Calculated properties

formula  symmetry  system  functional  remark  result
CaF4Mg  #123  -  DFT-PBE  doubtful: it includes the strain energy of another functional's geometry  energy of mixing ΔE_mix (reference states: CaF2 and MgF2, both in space group Fm-3m) 42.51 meV atom⁻¹
TiNbO4  I-4m2  (100) surface, 7.8 Å film  DFT-PBE  -  work function Φ 3.82 eV